Calculations on the (11-20) surface plane of Cd3HgS2Te2 (No. 156) (film 6.5 angstroms in thickness) with BEEF-vdW yield a CBM depth below vacuum of 4.24 eV.
With r2SCAN, we obtain for the (110) surface plane of caesium hexachlororuthenate(IV) (Cs2RuCl6) (No. 225) (film 7.2 angstroms in thickness) a CBM depth below vacuum of 5.53 eV.
Calculations on a sheet of InGeTe3 (R-3) (1 layer) with TM yield a CBM depth below vacuum of 4.16 eV.
Calculations on the (001) surface plane of wolframite-type magnesium molybdate (film 9.8 angstroms in thickness) with HISS yield a CBM depth below vacuum of 4.39 eV.
Calculations on the (100) surface of Cu2SiSeTe2 (Cmc21) (12.2 Å film) with HLE17 yield a CBM depth below vacuum of 5.06 eV.
Calculations on Sb substituting for Se in a sheet of Mg2SeI2 (1/7 substitution) with PBEsol yield a CBM depth below vacuum of 5.11 eV.
Calculations on a two-dimensional (2D) nanosheet of ZrSn2S2Se4 (No. 12) (1L) with mTASK yield a CBM depth below vacuum of 5.08 eV.
With HISS, we obtain for a two-dimensional (2D) nanosheet of boron monoselenide (BSe) (No. 42) (2-layer-thick film) (remark: doubtful: the result may owe much to the strain of another method's geometry) a CBM depth below vacuum of 2.65 eV.
With PBEsol+D3(BJ), we obtain for the (11-20) surface plane of trimagnesium dinitride (Mg3N2) (No. 167) (film 8.1 angstroms in thickness) a CBM depth below vacuum of 2.52 eV.
Calculations on the (010) surface of Y4SnTe4 (C2/m) (8.6 Å film) with PBEsol yield a CBM depth below vacuum of 3.94 eV.
With LDA, we obtain for a film with its surfaces parallel to the (001) planes of Ba2CoN2 (film thickness ~13 Å, plane indexed on the ordered lattice, C replacing the outermost N atoms) a CBM depth below vacuum of 2.45 eV.
Calculations on the (010) surface plane of MgLu2TiO6 (No. 14) (film 8.3 angstroms in thickness) with HSE03 yield a CBM depth below vacuum of 2.41 eV.